| formula | case | theory | remark | ionization potential (IP) [eV] |
|---|---|---|---|---|
| ordered HfS₁.₅Se₀.₅ | isolated sheet | HSE06@PBE | - | 6.56 |
| Mg₂Br₃F | isolated sheet | r2SCAN | doubtful | 6.61 |
| molybdenum(IV) sulfide | isolated sheet, -1.6% in-plane uniaxial strain perpendicular to the shortest lattice vector | HSE06@PBE | - | 6.05 |
| ZrSSe | sheet | PBEsol | - | 5.81 |
| InGaSe2 | sheet, +3% biaxial strain in its plane | PBEsol | - | 5.75 |
| PtSn₂S₄Se₂ | isolated sheet | PBE | - | 6.27 |
| SnZrS₄ | isolated sheet, strained +0.5% along both in-plane axes | HSE06@PBE | - | 7.16 |
| arsenic(III) telluride | isolated sheet, strained -0.8% along both in-plane axes | r²SCAN+D3(BJ) | - | 4.74 |
| InAgI₂ | isolated sheet | PBE | - | 5.57 |
| ordered In₀.₅Ga₀.₅Te | isolated sheet | PBE0@PBE | doubtful | 6.12 |
| ordered MoS₀.₅Se₁.₅ | isolated sheet, ε_xx = +3.2%, other strain components zero, x ∥ shortest lattice vector | PBE | doubtful | 5.34 |
| In5GaSe6 | sheet, +3% biaxial strain in its plane | BLYP | - | 5.55 |
| Bi₂SnTe₄ | isolated sheet, in the GeBi₂Te₄ lattice | HSE06@PBE | - | 4.81 |
| ordered SiAs₀.₅P₀.₅ | isolated sheet, strained +1% along both in-plane axes | PBE | doubtful | 5.64 |
| ordered HfPtSe₁.₅S₂.₅ | isolated sheet | PBEsol | - | 5.64 |
| HfTiAs2Br2 | sheet, +1% biaxial strain in its plane | LAK | doubtful | 5.47 |